r²SCAN-D4/SMD//B3LYP-D4 gives Si–Si bond rupture in aqueous medium with OH⁻ as the etching species (silicon represented by the cluster SiHF2–SiH3) (3 further explicit waters, etchant at 1 mol/L, associative path) (remark: this method missed its lab check) a ΔG of the reactant complex vs. separated reactants (25 °C) of 31.1 kJ/mol, a ΔG of the first intermediate (adduct) vs. separated reactants at 25 °C of -55.6 kJ/mol, a Gibbs energy change from the separated reactants to transition state 2 (Si–Si bond scission) at 25 °C of -13.1 kJ/mol, a relative Gibbs energy ΔG of INT2 (bond cleaved, incoming group bound to the central atom, 25 °C, separated reactants as zero) of -21.7 kJ/mol, a G(TS3, 2 H transfers) − ΣG(isolated reactants) at 25 °C of -26.5 kJ/mol and a Gibbs free energy change from the separated reactants to the product complex at 25 °C of -169.3 kJ/mol.
r²SCAN + transition-state theory with r²SCAN vibrations gives calcium disilicide in R-3m (0.2 at.% excess Si) (remark: this method missed its lab check on diffusion in compounds; a lower path may exist) a diffusion activation energy Q in the c direction at 300 °C for net transport of entire formula units (not tracer diffusion) of 5.43 eV, a lg(D∥c/(cm²/s)) for net, non-tracer transport of complete formula units, T = 100 °C of -73.2, a lg(D∥c/(cm²/s)) for net, non-tracer transport of complete formula units, T = 300 °C of -47.6, a lg(D∥c/(cm²/s)) for net, non-tracer transport of complete formula units, T = 400 °C of -40.5, a D0,c(formula unit), net transport, not tracer of 2 cm²/s and a pressure-derived activation volume Va of the formula-unit mass-transport diffusivity (non-tracer), along [001] of 1.73 atomic volumes.
LAK + defect scattering theory gives a C_i center in vanadium trialuminide in I4/mmm (D022 structure) (remark: not checked against measurements; only the initial slope, as a whole at.% may add far less; may not be converged with the cell's size; may not be converged with the k-points) an isotropic average of the dilute-limit defect resistivity per at.% of 135 μΩ cm per at.%.
transition-state theory on r²SCAN+rVV10 predicts that the reaction ethanedithiol → S* + C2H4* + S* + H* + H* (in which further bonds part too; ethanedithiol = 1,2-ethanedithiol) on bare tungsten(110) (1.13 nm² cell, gas at 10 Pa) (remark: this method missed its lab check on sticking probabilities; other bonds change too; the saddle covers only part of the step; the saddle may be that of another motion; with estimated vibrations) has a log10 of the attempt frequency for reaction from the adsorbed state in s⁻¹ at 250 °C of 13.4 and a log10 of the rate constant from the adsorbed state in s⁻¹ at 250 °C of 10.5.
HSE06 predicts that a Re_Si center in GeSi3 in P-4m2 (an ordered alloy, on the 1c site with 4 Si neighbours at a mean 2.36 Å) has a closest rhenium–silicon distance, charge state 0 of 2.37 angstrom, a displacement of Re from the lattice site in charge state 0 of 0.03 angstrom, a closest rhenium–silicon distance, charge state -1 of 2.34 angstrom and a displacement of Re from the lattice site in charge state -1 of 0.02 angstrom.
r²SCAN gives D513 Cu2Al3(11-20) with one adsorbed F atom per cell (142 Å² surface cell) a mean Al–F bond distance across the interface between added atoms and substrate of 1.87 angstrom.
transition-state theory on optB88-vdW//r²SCAN+rVV10 predicts that the reaction O-H* + MoOCl4 → O-MoOCl3* + HCl on (101) face of α-cristobalite (SiO2) bearing 4.9 single silanol groups per square nanometer (1.63 nm² cell, gas at 10 Pa) (remark: r2SCAN+rVV10 missed its lab check on sticking probabilities; a lower path may exist) has a kB T² d ln k/dT for the reaction from the adsorbed state at 250 °C of 0.64 eV, a log10 of the rate constant from the adsorbed state in s⁻¹ at 250 °C of 6.8, a log10(k_rev/s⁻¹) at 250 °C of 7.9 and a decadic logarithm of the reaction probability per incident molecule at 250 °C of -2.1.
scalar-relativistic r²SCAN gives an isolated neutral Li–Pt atom pair (lowest electronic state found) a relative energy E_rel of the second-lowest vs. the lowest electronic configuration found at 0.125 Å of 0.36 eV, a relative energy E_rel of the second-lowest vs. the lowest electronic configuration found at 0.15 Å of 0.44 eV, a relative energy E_rel of the second-lowest vs. the lowest electronic configuration found at 0.2 Å of 0.53 eV, a relative energy E_rel of the second-lowest vs. the lowest electronic configuration found at 0.25 Å of 0.60 eV, a relative energy E_rel of the second-lowest vs. the lowest electronic configuration found at 0.3 Å of 0.76 eV and a relative energy E_rel of the second-lowest vs. the lowest electronic configuration found at 0.35 Å of 0.97 eV.
HSE06 on r²SCAN+rVV10 geometries predicts that Nb substituting for Hf at the 180° domain wall on (100) in ferroelectric orthorhombic (Pca2_1) HfO2 (with the tetragonal pattern kept and the polar layers in register, charge +1, defect at (0, 0, 0) of the non-polar parent's cell, one defect per 51 Å² of wall, wall moving with oxygen staying in its cation tetrahedron) (remark: not checked against measurements; depends on the cell's width) has a domain-wall motion barrier without the defect, for the same wall area of 0.337 eV.
HSE06 on r²SCAN geometries gives an In atom (neighbours O at 2.06, 2.10, 2.11, 2.13 and 2.20 Å; nearest metal In at 3.13 Å; 5.08 Å from the defect) at an O vacancy (charge +1; the missing O was bonded to 1 In, 1 Ga and 1 Zn; nearest metals Ga at 1.9 Å, Zn at 2.3 Å, In at 2.6 Å, Zn at 3.0 Å and In at 3.5 Å) in amorphous multicomponent oxide with In, Ga and Zn cations in a mole ratio of 4:2:3 (remark: a learned potential made the glass; it may ionize in a larger cell; this form is never the stable one in HSE06) a s-channel spin population in the atom's projector augmented-wave sphere of 0.002 electrons, an α minus β p-electron population in the atom's PAW sphere of 0.001 electrons and a local d spin magnetization in the PAW sphere of 0.000 electrons.
r²SCAN+rVV10 with PBEsol's Born charges and ε∞ gives Be-doped rock-salt MgO (4 Be replacing Mg in 16 formula units) (one quasi-random cell, (001) film at +2% biaxial strain, space group P1, pseudocubic axes a ≤ b, single domain at 0 K and fixed strain) (remark: not checked against measurements; r2SCAN+rVV10 misses the rise in permittivity seen in real (Be,Mg)O films) an out-of-plane dielectric constant between fields of ±1 MV/cm of 8.73, a through-thickness polarization induced by a 1 MV/cm field of 0.68 μC/cm² and an energy density ∫E dP on charging to 1 MV/cm along the surface normal of 0.34 J/cm³.
RPBE//r²SCAN+rVV10 gives the reaction 1/2 Cl2(g) → Cl(surface) on initially bare β-Si3N4(10-10), after adsorbing 3.0 Cl per nm² (1.32 nm² cell) (remark: not checked against measurements; a rebuilt layer, which a real surface needn't reach) a mean ΔE_rxn from zero up to this coverage of -2.86 eV and a coverage-averaged reaction energy, 1.5 nm⁻² → this coverage of -2.73 eV.
PBEsol on HSE06 geometries gives a C_O center in baddeleyite (zirconium dioxide) (charge +3, spin 1/2, on the O site with 3 Zr at a mean 2.09 Å, about C1 symmetry, nucleus: O with 1 C at 1.39 Å and 3 Zr at 2.21 to 2.65 Å, 1.39 Å from the atom with the most spin) a ¹⁷O A_iso of -5.08 MHz, a ¹⁷O dipolar hyperfine coupling T (A∥ = a_iso + 2T) of -14.6 MHz, a ¹⁷O nuclear quadrupole coupling e²Qq/h of -7.15 MHz and a Voronoi atomic spin population ρ of 0.099 electrons.
ωB97M(2)//PBE0-D3(BJ) gives the gas-phase reaction CH3CH2NHCH3 → CH3CH2NH + CH3 (remark: not checked against measurements) a heat of reaction, ΔH, at 298 K of 344.8 kJ/mol.
ωB97X-D3(BJ) gives gaseous GaO(OH)⁻ (doublet, anion of: hydroxooxogallium) an ω_harm (mode 1 of 6, numbered by increasing wavenumber) of 177 cm^-1, an ω_harm (mode 2 of 6, numbered by increasing wavenumber) of 334 cm^-1, an ω_harm (mode 3 of 6, numbered by increasing wavenumber) of 534 cm^-1, an ω_harm (mode 4 of 6, numbered by increasing wavenumber) of 754 cm^-1, an ω_harm (mode 5 of 6, numbered by increasing wavenumber) of 793 cm^-1 and an ω_harm (mode 6 of 6, numbered by increasing wavenumber) of 3837 cm^-1.
ωB97M-V//r²SCAN+rVV10 gives NH adsorbed on amorphous HfO2 with 6.7 OH per nm² (coverage 0.84 per nm², intact) (remark: not checked against measurements; one small patch, and a learned potential made the glass; a bond of the surface opens) a binding energy to the surface (negative if bound) of -2.15 eV.
r²SCAN+rVV10 gives the reaction Si-O + H2 → Si-H + H-O of one molecule with one Si-O bond in amorphous silicon oxycarbide with 9% C and no H (modelled as Si42C10O64) (at one 1.63 Å bond picked as typical, with the attacked Si bonded to 4 O, and the leaving O to 2 Si at an angle of 134° to the bond, with the molecule beside it, before it reacts) (remark: the glass is a bond-switching model) a Bader effective charge of the Si being attacked of 3.26 e, a net atomic charge of the leaving O from Bader analysis of -1.63 e, a net Bader charge on the reacting molecule's attacking H of -0.03 e and a net Bader charge on the transferring H of 0.03 e.
HSE06-D3(BJ)//r²SCAN+rVV10 gives the etch reaction 1/2 Ga2O3(s) + 3 HCl(g) + 2 PMe3(g) → GaCl3(PMe3)2(g) + 1.5 H2O(g) of bulk Ga2O3 in C2/m (remark: only r2SCAN+rVV10 has a lab check's verdict) a total reaction energy per atom removed of -2.56 eV.
ωB97M-V//ωB97X-D3(BJ) gives the reaction of RuF5 with N2H4 to form Ru(NH2NH)F4 and HF in the gas phase (remark: this method missed its lab check on activation energies) a Δ‡H at 298 K (doublet PES, referenced to separated reactants) of -107.7 kJ/mol.
TASK on r²SCAN+rVV10 geometries predicts that 2H-stacked WSe2 (P63/mmc) in which vanadium substitutes for 3.12% of the tungsten atoms (impurity density 5.0×10²⁰ cm⁻³) (bulk layered crystal, periodic array of neutral dopants, at the undoped r2SCAN+rVV10 lattice, no spin-orbit coupling) (remark: the same calculation in HSE06 missed its lab check; the sampled k-points may miss some valleys) has a m*_opt (holes) of 0.884 m₀ and an unscreened plasma frequency of 0.887 eV.
DD-PBE0 on HSE06 geometries gives the V_O–Al_Hf pair in HZO in Pc (polar orthorhombic phase, Hf and Zr in alternate (001) planes, charge +2, spin 1/2, on the O site with 2 Hf and 2 Zr at a mean 2.19 Å, about C1 symmetry, nucleus: Hf with 7 O at 2.04 to 2.50 Å, 2.5 Å from the atom with the most spin) (remark: the isotropic part lacks core polarization) an isotropic hyperfine coupling constant of ¹⁷⁷Hf of -8.38 MHz and an axial part (A∥ − A_iso)/2 of the ¹⁷⁷Hf hyperfine tensor of 0.29 MHz.
HSE06 on r²SCAN geometries gives an In atom (neighbours O at 2.05, 2.05, 2.13, 2.30 and 2.61 Å; nearest metal Zn at 3.15 Å; 6.39 Å from the defect) at an O vacancy holding one H (charge 0; as H on metal; the missing O was bonded to 1 Ga and 2 Zn; nearest metals Ga at 1.8 Å, Zn at 2.1 Å, Zn at 2.7 Å, Zn at 2.8 Å and Zn at 3.7 Å) in amorphous multicomponent oxide with In, Ga and Zn cations in a mole ratio of 1:1:2 (remark: a learned potential made the glass; it may ionize in a larger cell; this form is never the stable one in HSE06) a s-channel spin population in the atom's projector augmented-wave sphere of 0.003 electrons, an α minus β p-electron population in the atom's PAW sphere of 0.001 electrons and a local d spin magnetization in the PAW sphere of 0.001 electrons.
transition-state theory on rev-vdW-DF2//r²SCAN+rVV10 predicts that the reaction O-H* + Si(nPr)(OMe)3 → O-Si(nPr)(OMe)2* + MeOH (Si(nPr)(OMe)3 = trimethoxy(propyl)silane) on model native oxide of Cu: Cu2O(100), bridging OH coverage 5.6 per nm² (1.43 nm² cell, gas at 10 Pa) (remark: not checked against measurements) has an Ea,des of the gaseous product at 250 °C (Arrhenius) of 0.41 eV and a log10[k_des(product) (s⁻¹)] at 250 °C of 12.5.
r²SCAN on r²SCAN+rVV10 geometries predicts that one CO2 molecule in B/P co-doped amorphous silica (3 B and 2 P per 14 Si, Si28B6P4O75 supercell) (remark: not checked against measurements; the glass is a bond-switching model) has a median percolation barrier for permeation through 5 glass cells, each measured from the free gas of 1.13 eV and a diffusion energy barrier ΔE_diff (top of the easiest pathway through the glass, with the lowest-energy site as zero), median value for 5 cells of 1.31 eV.